When In1 Pt3 Sn1 (0001) (R-3m) is calculated with r²SCAN, the surface energy per unit area is 0.9 J/m^2.
We ran r²SCAN+rVV10 with HSE06 band edges on hexagonal Hf5Ge3(0001) on a trigonal La2O3(0001) substrate (remark: this method failed a lab check: a barrier's change between two metals on one substrate) and found that its n-type SBH is 1.40 eV and its p-type SBH is 3.87 eV.
We ran r²SCAN on ZrTaSi (Fmmm) and found that its K0 is 175 GPa.
When Pnnm CrB4(101) on Fm-3m CaO(100) is calculated with r²SCAN+rVV10 (remark: this method failed a lab check: work of separation), the work of separation W_sep is 0.961 J/m^2.
We ran r²SCAN+rVV10 on C2/c SrGeO3(10-1) on P-3m1 CaMg2As2(0001) and found that its work of separation W_sep is 0.918 J/m^2, its shortest film–substrate distance is 1.94 angstrom and its dipole potential step across the interface is 0.412 eV.
When orthorhombic SrZrO3(010)/monoclinic Al2O3(100) is calculated with r²SCAN+rVV10, the work of separation W_sep is 2.01 J/m^2, the shortest film–substrate distance is 1.93 angstrom and the dipole potential step across the interface is -1.25 eV.
When P42/mnm IrO2(100) on Fm-3m Pd(110), fit 2 is calculated with r²SCAN+rVV10, the work of separation W_sep is 2.42 J/m^2, the shortest film–substrate distance is 1.99 angstrom and the contact potential is 1.34 eV.
We ran r²SCAN on Ge1 Si3 Ti4 (P21/m) and found that its K0 is 150 GPa.
We ran r²SCAN+rVV10 with HSE06 band edges on the 2D heterostructure WSTe/HfS2 (remark: unreliable, as it has next to no gap; this method failed a lab check: barrier for holes) and found that its valence band lineup (HfS2 measured from WSTe) is -1.69 eV.
When Zr(0001) on top of CaO(001) is calculated with r²SCAN+rVV10 with HSE06 band edges, the n-type SBH is 1.18 eV.
We ran r²SCAN+rVV10 with HSE06 band edges on tetragonal CuAlS2(101) grown on orthorhombic AlInN2(100) [wurtzite (11-20)] and found that its valence band lineup (CuAlS2 measured from AlInN2) is -0.0205 eV and its conduction band lineup (CuAlS2 measured from AlInN2) is 0.600 eV.
When cubic NbRh3(110)/cubic PbTe(110) is calculated with r²SCAN+rVV10, the shortest film–substrate distance is 2.62 angstrom and the dipole potential step across the interface is 0.0818 eV.
We ran r²SCAN on Cd2 In3 O12 Sn3 (R3) and found that its E_form is -1.7 eV/atom.
We ran r²SCAN+rVV10 on tetragonal NbP(103)/rhombohedral InF3(10-14), fit 2 (remark: this method failed a lab check: work of separation) and found that its work of separation W_sep is 1.21 J/m^2.
When Al1 O2 Sc3 (P63/mmc) is calculated with PBEsol, the G-modulus is 85 GPa and the Young's modulus of elasticity is 210 GPa.
When tetragonal Cu2ZnGeTe4(001) grown on orthorhombic Zn2SnO4(001) [spinel (100)] is calculated with r²SCAN+rVV10 with HSE06 band edges, the valence band lineup (Cu2ZnGeTe4 measured from Zn2SnO4) is 2.57 eV and the conduction band lineup (Cu2ZnGeTe4 measured from Zn2SnO4) is 0.141 eV.
When Ga2 Ir3 Zn1 (P4/mmm) is calculated with PBEsol, the magnetic moment per atom is 0.0 μB/atom.
When Cu with V in solid solution (550 K) is calculated with r²SCAN, the ΔG_seg (bulk → GB) is -0.332 eV, the E_seg at the most stable site is -0.405 eV and the solute relaxation volume is 3.91 Å3.
We ran HSE06 on Cd8 F11 In2 Te5 Tl3 (P-4m2) and found that its calculated smallest direct band-gap energy Eg,dir is 1.65 eV and its calculated band gap in the presence of spin-orbit coupling is 1.42 eV.
When monoclinic Y2SiO5(20-1) grown on orthorhombic InVO4(010) is calculated with r²SCAN+rVV10 with HSE06 band edges, the valence band lineup (Y2SiO5 measured from InVO4) is 0.819 eV and the conduction band lineup (Y2SiO5 measured from InVO4) is 2.73 eV.
When a ZrC contact on GaP(110) is calculated with r²SCAN, the interface energy E_int is 0.911 J/m^2.
We ran r²SCAN on Ge2Si2O7 (C2/c) and found that its volume per atom is 15 Å^3/atom.
We ran r²SCAN+rVV10 on P-4m2 InGaSb2(100) [zincblende (110)] on F-43m NbRuSb(110) and found that its work of separation W_sep is 2.18 J/m^2, its shortest film–substrate distance is 2.62 angstrom and its dipole potential step across the interface is -0.0963 eV.
We ran r²SCAN on Al3 Os4 Ta1 (Im-3m) and found that its E_form is -0.5 eV/atom.
When Be2 Ge1 O4 (I-42d) is calculated with PBEsol, the E_form is -2.3 eV/atom.
When cubic NdPt2(110)/cubic CdF2(110) is calculated with r²SCAN+rVV10 (remark: this method failed a lab check: work of separation), the work of separation W_sep is 2.65 J/m^2.
When Er1 Ir2 La1 (102) (P4/mmm) is calculated with PBEsol, the vacuum work function is 3.5 eV.
When cubic MgIn2S4(100)/orthorhombic Bi2GeO5(100) is calculated with r²SCAN+rVV10, the work of separation W_sep is 0.991 J/m^2, the shortest film–substrate distance is 1.94 angstrom and the dipole potential step across the interface is 0.231 eV.
We ran r²SCAN+rVV10 on hexagonal Mg(0001)/tetragonal Pd4S(100) and found that its work of separation W_sep is 3.32 J/m^2, its shortest film–substrate distance is 2.49 angstrom and its contact potential is -0.997 eV.
When a TiGe2 contact on InAs(110) is calculated with r²SCAN with HSE06 band edges (remark: this method failed a lab check: a barrier's change between two contacts on one III–V crystal; this method failed a lab check: a barrier's change between two nitrides or other such compounds on Si or Ge), the n-type SBH is -0.582 eV and the p-type SBH is 0.831 eV.
When tetragonal LaOF(100)/triclinic HfZrO4(101) [baddeleyite (-101)] is calculated with r²SCAN+rVV10, the work of separation W_sep is 1.51 J/m^2, the shortest film–substrate distance is 2.02 angstrom and the dipole potential step across the interface is -2.04 eV.
When orthorhombic SrHfO3(010) grown on tetragonal Cu2CdSnS4(001) is calculated with r²SCAN+rVV10 with HSE06 band edges, the valence band lineup (SrHfO3 measured from Cu2CdSnS4) is -1.49 eV and the conduction band lineup (SrHfO3 measured from Cu2CdSnS4) is 3.19 eV.